Calculated properties

formula; space group; theory; formation energy from the elements [eV per atom]
Sc5Zr3; Amm2; DFT (r2SCAN); 0.02